H$_7$MnNaSc (space group P1, no. 1) was studied in DFT (PBE), where its mass per unit volume equals 2.63 g/cc and its atomization energy per atom equals 2.76 eV per atom.

CoCsO$_2$ (space group P2$_1$, no. 4) was studied in r²SCAN+U, where its mass per unit volume equals 5.15 g/cc and its decomposition energy (negative if stable) equals 22 meV atom⁻¹.

2H-WSeS (space group P63mc) was studied in r²SCAN+D4, where its mass per unit volume equals 8.40 g/cc and its decomposition energy (negative if stable) equals 7 meV atom⁻¹.

Ca2SiB7 (space group Cmmm) was studied in r2SCAN meta-GGA, where its mass per unit volume equals 2.62 g/cc, its decomposition energy (negative if stable) equals 94 meV atom⁻¹, its atomization energy per atom equals 5.62 eV per atom and its total density of states (TDOS) at E$_F$ equals 0.12 per eV per atom.